Computed values

formula	space group	system	method	remark	result
InAuAl2P4	Pmm2	-1.6% uniaxial strain along [010]	MACE-MPA-0 (machine-learned potential)	-	volume per atom 22 Å³ per atom
silver aluminum gallium telluride Ag2AlGaTe4	I-4, tetragonal	-	MS2	-	volume per atom 30 Å³ per atom
tantalum molybdenum sulfide TaMo3S8	Imm2, orthorhombic	-	GFN1-xTB (tight binding)	doubtful: it relaxed to a cell whose proportions differ from the given one's by over 8%	D(E) averaged from about 0.4 eV below to about 0.4 eV above EF 0.338 states/eV per atom
Ni-Mo compound NiMo3	R-3m, rhombohedral	-	PET-OMat-S (machine-learned potential)	-	volume per atom 15 Å³ per atom